[r²SCAN+U] Mn3F10 (P-1, triclinic): me* = 5.70 m0
[r2SCAN] La2Pd2Si3 (Cmcm, orthorhombic): Fermi-level density of states = 0.43 per eV per atom
[r2SCAN] cobalt(II) telluride (P63/mmc, hexagonal): ρλ along the worst axis = 44.6 ×10⁻¹⁶ Ω m²
[r2SCAN] TaNi4Au (F-43m): atomic volume = 12.4 Å³ per atom
[r²SCAN+rVV10] C18H34N4O10U (P-1, triclinic): atomic volume = 8.8 Å³ per atom
[r2SCAN] Ba3Ag2Sn7 (Cmmm, orthorhombic): atomic volume = 30.3 Å³ per atom
[HSE06] Na2NpO2Br4 (C2/m, monoclinic): max abs(m) in Np atomic spheres = 0.81 μ_B
[r²SCAN+U] SrLaMnSbO6 (Pc): average Bader charge of Sr = 1.62 e, average Bader charge of La = 2.17 e, average Bader charge of Mn = 1.56 e, average Bader charge of Sb = 3.00 e, average Bader charge of O = -1.39 e